First-principles data

Formula, Symmetry, Case, Method, Remark, Result, measured
CuAu-I ordered In0.5Ga0.5As, -, -, PET-OMat-S (machine-learned potential), -, K_0 52 GPa, -
2H-PbI2, -, -1.5% biaxial strain in the (0001) plane, r2SCAN+D3(BJ), -, computed energy gap 2.67 eV, "unstrained PbI2 (hexagonal, P-3m1): band gap = 2.3 eV (300 K, direct)"
hexagonal ordered AlSe0.5S0.5, P-6m2, -, GW (G0W0@PBEsol), -, computed energy gap 2.15 eV, -
orthorhombic ordered Ga0.75Al0.25P0.5As0.5, Amm2, +1.2% uniaxial strain along [010], PBE, -, "energy difference ΔE with respect to the unstrained lattice 1.025 meV atom⁻¹; uniaxial stress (+ tensile, − compressive) 1.365 GPa", -
orthorhombic InGaAlSb3, Imm2, -1% uniaxial strain along [001], PBEsol, -, lowest Γ-point phonon frequency excluding acoustic modes (imaginary reported as negative) 40.96 cm-1, -
tetragonal Pb2FeNbO6, P4/mmm, -1% uniaxial strain along [001], SevenNet-0 (machine-learned potential), not the ground state, "energy difference ΔE with respect to the unstrained lattice 0.703 meV atom⁻¹; uniaxial stress (+ tensile, − compressive) -1.701 GPa", -
trigonal ordered Sn0.5Si0.5O2, P321, -, PBEsol, -, conduction-band effective mass 0.50 m₀, -
rhombohedral VAlSe3, R32, -, PBEsol, -, formation energy per atom -0.70 eV atom⁻¹, -
Cd2SSe, C2, -, LDA, -, V/N 25.9 Å³/atom, -
monoclinic In2BAlN4, Cm, -, PBE, doubtful, one-third of the trace of the high-frequency dielectric tensor 8.373; orientationally averaged refractive index in the long-wavelength limit 2.894, -
rhombohedral Ni5CuSe6, R-3, -, PW91, -, density of electronic states g(E) within roughly 0.4 eV on either side of the Fermi level 0.693 states/eV per atom, -
cubic ordered PbTe0.25Se0.75, Pm-3m, "-3.6% uniaxial strain along [111], other dimensions held", PBE, without LO-TO splitting, highest optical phonon frequency at Γ 109 cm-1, -
trigonal ordered InTe0.5Se0.25S0.25, P3m1, -1% biaxial strain in the (0001) plane, PBE+D3(BJ), -, computed minimum direct band gap 0.220 eV, -
Ca3Mn2CrO8, P21, -, PBE+U, -, V/N 12.1 Å³/atom, -
monoclinic WSnSi, Cm, -, PET-OMAD-S (machine-learned potential), -, K_0 173 GPa, -
tetragonal RuSn2, I4/mcm, -, r²SCAN, -, density of electronic states g(E) within roughly 0.2 eV on either side of the Fermi level 0.595 states/eV per atom, -
rhombohedral ordered K0.5Li0.5TaO3, R3, -, PBEsol, -, a-axis lattice constant 5.542 angstrom; cell length c 13.89 angstrom; ρ_calc 6.793 g/cc; avg. NN distance r_NN 2.018 angstrom; shortest Ta–neighbor distance in the first coordination shell 1.919 angstrom; largest Ta–ligand distance in the first coordination shell 2.071 angstrom, -
cubic La3Pb, Pm-3m, -, LDA, -, K_0 48 GPa, -
monoclinic ordered Ge0.25Si0.75O2, C2/m, -, SevenNet-l3i5+D3(BJ) (machine-learned potential), -, V/N 8.3 Å³/atom, -
orthorhombic Hf2ZrSiO8, Cmm2, -, PBE, -, harmonic mean of the directional hole effective masses 2.265 m₀, -
monoclinic InGa3Al2N6, Cm, +1.5% biaxial strain in the (001) plane, PBE, -, a-axis lattice constant 17.15 angstrom; b 3.285 angstrom; cell length c 5.242 angstrom; ρ_calc 5.197 g/cc; avg. NN distance r_NN 1.952 angstrom; shortest In–neighbor distance in the first coordination shell 2.124 angstrom, -
YAgO2, P-6m2, started as P3m1, PBE, -, energy difference ΔE with respect to the P-6m2 phase 0.18 meV atom⁻¹, -
ReO3-type AlF3, -, -2% biaxial strain in the (001) plane, vdW-DF-cx, -, computed minimum direct band gap 8.550 eV, unstrained AlF3 (R-3c): band gap = 11.0 eV (approximate value)
Mn3Co6In2Sb, P-3m1, -, PBE, doubtful, density of electronic states g(E) within roughly 0.4 eV on either side of the Fermi level 0.561 states/eV per atom, -